First-principles data

the first transition state in the aqueous cleavage of the Si-P bond of Si(OH)3-PH2 (a cluster model of phosphorus-doped silicon) by HF (3 further explicit waters, etchant at 1 mol/L, associative path; at this point: Si-F forms and 2 H transfers) was studied in ωB97M-V/SMD//B3LYP-D4, where its Si-P Wiberg bond order (bond to the leaving group) equals 0.87, its IAO charge on the central Si atom equals 1.64 e, its leaving P atom charge (IAO) equals -0.20 e and its bond order (Wiberg) of the nascent Si–F bond equals 0.24.